DFT results

* Y2PdGa(110) surface [P4/mmm], thickness t = 4.9 Å: PET-OMat-S (machine-learned potential) γ_surf 0.93 J m-2
* Ta5Nb4Pd [P4/mmm], (110) surface, 9.3 Å film: optPBE-vdW (remark: doubtful: it includes the strain energy of another functional's geometry) γ_surf 2.28 J m-2